YFe11Si (space group C2/m); DFT-r2SCAN; formation enthalpy -0.07 eV/atom
Cs2RbBi2Br9 (space group P321); r2SCAN+rVV10; formation enthalpy -1.40 eV/atom
Ca4AmN5 (space group I4/m); DFT-r2SCAN; formation enthalpy -0.97 eV/atom
TaNb2Ru3 (space group Pmma); DFT-r2SCAN; formation enthalpy -0.35 eV/atom